Li7Rh (#53), compare: mixture / DFT (PBEsol) / PBEsol equilibrium volume: 15.63 Å³/atom / PBEsol formation enthalpy ΔHf at 0 K: 0.001 eV atom⁻¹
Rb2FeF5 (#62) / r2SCAN+U / ρ: 4.07 g/cc / energy above the convex hull of competing phases: -23 meV/atom
HfMo (#221) / DFT (PBE) / K0: 161 GPa
LaPtP (#194) / DFT (PBE) / total magnetic moment per atom: 0.0 μB per atom
double perovskite Cs2NaYBr6 / r2SCAN+rVV10 / formation energy from the elements: -2.1 eV atom⁻¹
Th2OCl (#164) / r2SCAN+rVV10 / formation energy from the elements: -2.1 eV atom⁻¹
LuScCo4B4 (#123) / DFT (r2SCAN) / formation energy from the elements: -0.6 eV atom⁻¹
Tl3SbS3 (#160) / DD-RSH-CAM with spin-orbit coupling / calculated band gap: 1.6 eV; vs expt.: band gap = 1.48 eV (direct)